First-principles data

crystal; symmetry; case; functional; remark; result
thermal ALD of NiSi2 on Si-terminated NiSi2(111) from NiCp(NO), then SiH2Cl2; -; doses: 10 Pa for 2 s then 100 Pa for 10 s, with 5 s purges; a mean-field microkinetic model on optB88-vdW//rev-vdW-DF2 (worse than guessing on published processes); "this model missed its lab check; growth from the precursor alone may be false; the model has no sink for the precursor's carbon, so any that stays limits growth; some by-products' volatility is assumed; saturation is unsure, as dense layers rebuild the surface; no growth of NiSi2, with solid SiO2 favoured; that may be false, as this functional puts deposition too far uphill"; "net Ni growth per cycle at 400 °C 0.00 atoms/nm²; net Si growth per cycle at 400 °C 0.00 atoms/nm²"
reaction Hacac* → acac* + H* on Si-terminated IrSi(011) (axes b < a < c); -; Hacac: acetylacetone (enol), acac: acetylacetonate; optB88-vdW//rev-vdW-DF2; the same calculation in rev-vdW-DF2 missed its lab check; "activation barrier relative to the adsorbed reactant 0.42 eV; energy of the activated complex relative to the reactant in the gas phase -1.28 eV"
Cu; Fm-3m; Ti-Ti pair (Ti on Cu's site), 108-site supercell, 4.40 Å apart, on lattice sites 4.37 Å apart, sharing 2 host neighbours; r2SCAN meta-GGA; -; magnetic moment on the Ti atom 0.00 μB
F/a-Al2O3 at 7.2 F atoms nm⁻²; -; C atom (bonded to H, O and 2 C) of intact adsorbed iPrOH, coverage = 0.90/nm2; PBEsol ΔSCF on r2SCAN+rVV10 geometries; "its lab check passed, but had no case like this; one small patch, and a learned potential made the glass; the surface is metastable, as it has a lower form"; C 1s core-level binding energy (CLBE, from the surface's pre-adsorption vacuum level, aligned to one measured peak) 293.41 eV
gaseous In(OH)2; -; name: dihydroxoindium; ωB97M-V without VV10//ωB97X-D3(BJ); -; net dipole moment 3.65 D
a-SiO2 slab with 4.1 surface OH per nm²; -; "bis(ethylcyclopentadienyl)ruthenium adsorbed on a full inhibitor layer of benzotriazole (bound by benzotriazole + OH* → C6H4N3* + H2O; 2.1 per nm²), 1.45 nm² supercell"; r2SCAN+rVV10; "one patch of a glass that a learned potential made; the slab has a lower form"; "nearest-neighbor distance from the molecule's H to inhibitor C 2.60 Å; z-position of the precursor Ru relative to the top heavy atom of the undisturbed layer 0.4 Å; total Bader charge of the adsorbed molecule 0.01 e"
amorphous In-Ga-Zn-O (In:Ga:Zn = 1:1:2); -; "Zn atom (bonded to 4 O; 3.04 Å from the defect) at interstitial H (charge -1; as H on metal; nearest metals In at 1.8 Å, In at 2.0 Å, In at 2.9 Å, Zn at 3.0 Å and Zn at 3.0 Å)"; LAK on r2SCAN geometries; "such values missed their lab check; a learned potential made the glass; usually not the lowest form at this charge; includes a lasting rearrangement of the glass"; electric quadrupole interaction constant C_Q(⁶⁷Zn) 29.6 MHz
orthorhombic Hf0.5Zr0.5O2 sandwiched between two TiN(111) electrodes; -; "Zr atom (bonded to 5 O at 2.10 to 2.29 Å; 2.5 Å into the orthorhombic Hf0.5Zr0.5O2 from the electrode's outer plane that the polarization points towards) in a stack"; PBEsol ΔSCF on r2SCAN geometries; "atoms' shifts narrowly missed their lab check; one small model of the interface; the stack's own moments are left out; a final state screened by an electron from the metal, up to 1 eV under the poorly screened one; the oxide's binding energies are probably too high"; Zr 3d BE shift vs. ZrF4(g) (solid from E_F, gas from E_vac) -10.61 eV